Computed values

Calculations on Me-amd adsorbed on Ni-terminated δ-Ni2Si(100) (axes b < a < c) (Me-amd: N,N'-dimethylacetamidinate) with rev-vdW-DF2 yield a minimum bond length from adsorbed-species nitrogen to surface nickel of 1.89 Å, a minimum bond length from adsorbed-species nitrogen to surface silicon of 1.86 Å, a length of the longest C-N bond within the adsorbed species of 1.46 Å and an adsorbate C–C bond length of 1.51 Å.